Compound & System & Method & Remark & Shift in adsorption energy vs. the clean surface (positive if weaker) [eV] \\
\hline
CH3 adsorbed on Si-terminated IrSi(011) (axes b < a < c) precovered with 3.2 (Cp) per nm² & A = 1.57 nm² & RPBE//rev-vdW-DF2 & the same calculation in rev-vdW-DF2 missed its lab check on clean surfaces; the clean surface's cell may differ in width & 0.53 \\
Mo(N(CH3)2)4 adsorbed on Mo(110) precovered with 11.4 Si per nm² & A = 1.75 nm² & optB88-vdW//rev-vdW-DF2 & the same calculation in rev-vdW-DF2 missed its lab check on clean surfaces; includes a transfer of charge that depends on the cell, and is probably overstated; an adsorbed state may be short-lived; it binds differently on the clean surface & 2.33 \\
Al(C2H5)3 adsorbed on Al-terminated RuAl(100) precovered with 2.5 acac per nm² & 1.61 nm² cell, acac: acetylacetonate & optB88-vdW//rev-vdW-DF2 & the same calculation in rev-vdW-DF2 missed its lab check on clean surfaces; the clean surface's cell may differ in width & 0.34 \\
Co(EtCp) adsorbed on Si-terminated CoSi2(111) precovered with 16.1 Si per nm² & 1.49 nm² cell & RPBE//rev-vdW-DF2 & the same calculation in rev-vdW-DF2 missed its lab check on clean surfaces; the clean surface's cell may differ in width & 0.39 \\
HI adsorbed on Ru(0001) precovered with 11.8 O per nm² & 1.02 nm² cell & optB88-vdW//rev-vdW-DF2 & the same calculation in rev-vdW-DF2 missed its lab check on clean surfaces; an adsorbed state may be short-lived & 0.19 \\
MoCl5 on Si-terminated Mo3Si(110) with 5.2 I atoms per nm² preadsorbed & A = 1.35 nm² & r2SCAN+rVV10//rev-vdW-DF2 & the same calculation in rev-vdW-DF2 missed its lab check on clean surfaces; an adsorbed state may be short-lived; it may split as it lands; it binds differently on the clean surface & 1.86 \\
Rh(CH3C(O)CHC(CH2)O)(acac)2 adsorbed on Rh(111) precovered with 15.9 Si per nm² & 1.57 nm² cell, acac: acetylacetonate & r2SCAN+rVV10//rev-vdW-DF2 & the same calculation in rev-vdW-DF2 missed its lab check on clean surfaces; the slab's lower magnetic state isn't used; it binds differently on the clean surface & 1.05 \\
cyclo[CCHCHCHCH] adsorbed on Si-terminated C54-TiSi2(111) precovered with 2.2 Ti(Cp) per nm² & A = 1.82 nm² & RPBE//rev-vdW-DF2 & the same calculation in rev-vdW-DF2 missed its lab check on clean surfaces; the surface itself rearranges; the clean surface's cell may differ in width & 0.88 \\
Si3H8_ad on the mixed Ni–Si termination of NiSi(111) already covered by Si adatoms at an areal density of 2.6 nm⁻² & A = 1.16 nm² & RPBE//rev-vdW-DF2 & the same calculation in rev-vdW-DF2 missed its lab check on clean surfaces; an adsorbed state may be short-lived & 0.01 \\
CO2 adsorbed on Al/Ni-terminated NiAl(110) precovered with 8.5 CO per nm² & 0.94 nm² cell & r2SCAN+rVV10//rev-vdW-DF2 & the same calculation in rev-vdW-DF2 missed its lab check on clean surfaces; it binds differently on the clean surface & 0.65 \\
Cu(hfac)2 adsorbed on Al-terminated θ-CuAl2(001) precovered with 2.7 C2H5 per nm² & 1.83 nm² cell, hfac: hexafluoroacetylacetonate & RPBE//rev-vdW-DF2 & the same calculation in rev-vdW-DF2 missed its lab check on clean surfaces; the surface itself rearranges; it may split as it lands; it binds differently on the clean surface & 1.70 \\
Ir(C5H7O2)3 adsorbed on Si-modified Ir(111) (15.5 Si adatoms per nm²) & 1.61 nm² cell, acac: acetylacetonate & optB88-vdW//rev-vdW-DF2 & the same calculation in rev-vdW-DF2 missed its lab check on clean surfaces; it binds differently on the clean surface & 1.34 \\
Ni(dmap)2 adsorbed on Ni-terminated δ-Ni2Si(100) (axes b < a < c) precovered with 5.1 I per nm² & 1.57 nm² cell, dmap: 1-dimethylamino-2-propoxide & RPBE//rev-vdW-DF2 & the same calculation in rev-vdW-DF2 missed its lab check on clean surfaces; it binds differently on the clean surface & 0.40 \\
CO on the Si-terminated tetragonal MoSi2(112) surface at an initial Cl coverage of 2.4 atoms/nm² & A = 1.65 nm² & r2SCAN+rVV10//rev-vdW-DF2 & the same calculation in rev-vdW-DF2 missed its lab check on clean surfaces; the clean surface's cell may differ in width & -0.42 \\
SiH2I2 adsorbed on Si-terminated PtSi(011) (axes b < a < c) precovered with 3.8 CH2CHCH2 per nm² & A = 1.58 nm² & r2SCAN+rVV10//rev-vdW-DF2 & the same calculation in rev-vdW-DF2 missed its lab check on clean surfaces; it binds differently on the clean surface & 0.07 \\